Simulation summary

compound	space group	functional	result	experiment
Mg12Ni2Pb3	I4/mmm	r²SCAN	volume 21.5 Å³ per atom	-
CdZnV4O8	I-4	HSE06	computed least direct gap 2.97 eV; density 5.40 g/cm³	-
tetragonal Ca4LaSbAs2	I4/mcm	PBE	net moment 0.00 μB per atom	-
orthorhombic ordered Rb0.6Na0.4H	Immm	r²SCAN	computed band gap 3.18 eV	-
triclinic Li2MgBeH6	P-1	r²SCAN	energy of formation -0.28 eV per atom	-
PbCO3	R-3c	PBE0	energy of formation -1.40 eV per atom	PbCO3 (cerussite, Pnma): formation enthalpy -699.2 kJ/mol (298.15 K)
LiSn2P2	R-3m	rev-vdW-DF2	barrier to sliding 17.81 meV/Å²; barrier to sliding, at the harder gap if there are two 17.81 meV/Å²	-
orthorhombic Ti2MoGe6	C222	r²SCAN	net moment 0.00 μB per atom	-
orthorhombic Zn2BeMoN4	Pmn21	HSE06	energy of formation -0.38 eV per atom	-
LiGdO2	P21/c	r²SCAN	largest atomic moment 6.83 μB; magnetisation 0.00 T; lead of parallel spins over the best other order -5.2 meV per magnetic atom	-
rhombohedral cadmium cyanamide	R-3m	HSE06	computed band gap 3.64 eV	-
hexagonal LaRh2Tl	P63/mmc	PBE	energy of formation -0.37 eV per atom	-
AgC4N3	Ima2	r²SCAN	density 2.63 g/cm³; energy above competing phases 506 meV/atom; cohesive energy 5.46 eV/atom	-
monoclinic CuCoF6	P21/c	r²SCAN+U	volume 11.5 Å³ per atom	-
ThRhSb	P63mc	r²SCAN	density 10.64 g/cm³; energy above competing phases 85 meV/atom; cohesive energy 5.73 eV/atom; states at Fermi level 0.18 per eV per atom	-
rhombohedral TiVCl6	R3	r²SCAN+U	largest atomic moment 2.28 μB; magnetisation 0.19 T; lead of parallel spins over the best other order 3 meV per magnetic atom	-
orthorhombic ZrNCl3	Immm	PBE	volume 33.0 Å³ per atom	-
monoclinic V2WO8	Cm	r²SCAN	density 4.82 g/cm³; energy above competing phases 62 meV/atom; cohesive energy 5.99 eV/atom	-
Na3LaBr6	R-3	r²SCAN+rVV10	energy of formation -1.95 eV per atom	-
monoclinic Rb2LaSbSe4	Cm	r²SCAN with spin-orbit coupling	spin splitting at the valence edge in r2SCAN 15 meV; spin splitting at the conduction edge in r2SCAN 6 meV; Rashba coefficient of the conduction edge in r2SCAN 0.33 eV Å; share of the conduction edge's spins on one axis in r2SCAN 53 %; overall share of the conduction edge's spins on one axis in r2SCAN 53 %	-
monoclinic Hf3Te2S2Br4	P2/m	r²SCAN	computed least direct gap 0.29 eV	-
orthorhombic LiSiON	Iba2	r²SCAN	computed band gap 6.09 eV	-
Na4FeO3	Cm	r²SCAN	density 2.97 g/cm³; energy above competing phases 84 meV/atom; cohesive energy 3.59 eV/atom	Na4FeO3 (Cc): density 2.75 g/cm³ (single crystal)
rhombohedral MgVS2	R-3m	r²SCAN	energy of formation -1.44 eV per atom	-